Calculated properties

Formula; Symmetry; Functional; Result
Rb4MgF6; #167; r2SCAN; "Mg-site Vzz 0.032 ×10²¹ V/m²; EFG asymmetry parameter η at the Mg site 0.00; magnitude of e²qQ/h at the Mg site 0.154 MHz; position of the highest-frequency peak in the magnesium NQR spectrum 0.046 MHz; F-site Vzz 2.69 ×10²¹ V/m²; EFG asymmetry parameter η at the F site 0.25"
CsHg2Np3Cl12; #12; r2SCAN+U; "Cs-site Vzz 3.55 ×10²¹ V/m²; EFG asymmetry parameter η at the Cs site 0.05; magnitude of e²qQ/h at the Cs site 0.294 MHz; position of the highest-frequency peak in the cesium NQR spectrum 0.063 MHz"
Y2NiZnC; P4/mmm; r2SCAN; "Y-site Vzz -15.5 ×10²¹ V/m²; EFG asymmetry parameter η at the Y site 0.25; Ni-site Vzz -5.19 ×10²¹ V/m²; EFG asymmetry parameter η at the Ni site 0.00; magnitude of e²qQ/h at the Ni site 20.3 MHz; position of the highest-frequency peak in the nickel NQR spectrum 10.2 MHz"
La4RuSe2S; P2/m; r2SCAN+rVV10; "Ru-site Vzz 12.4 ×10²¹ V/m²; EFG asymmetry parameter η at the Ru site 0.16; magnitude of e²qQ/h at the Ru site 138 MHz; position of the highest-frequency peak in the ruthenium NQR spectrum 41.2 MHz; S-site Vzz -1.85 ×10²¹ V/m²; EFG asymmetry parameter η at the S site 0.33"